First-principles data

Within r2SCAN-D4//ωB97X-D3(BJ), the gas-phase bond fission of FeI₂(CO) yielding FeI(CO) + I (remark: not checked against measurements) is found to have a bond dissociation energy at 0 K of 2.10 eV.
Within r2SCAN-D4//ωB97X-D3(BJ), the gas-phase dissociation acnac → CH3NCCHC(O)CH3 + CH3 (parent molecule: the neutral radical of the 4-methylamino-3-penten-2-onato ligand) (remark: not checked against measurements) is found to have a bond dissociation energy at 0 K of 1.52 eV.
Within PBE0-D3(BJ)//ωB97X-D3(BJ), the gas-phase dissociation InF3(OMe2) → InF3 + Me2O (remark: not checked against measurements) is found to have a bond dissociation energy at 0 K of 1.12 eV.
the gas-phase dissociation GeH(OMe)3 → Ge(OMe)3 + H was studied in r2SCAN-D4//ωB97X-D3(BJ) (remark: not checked against measurements), where its bond dissociation energy at 0 K equals 3.27 eV.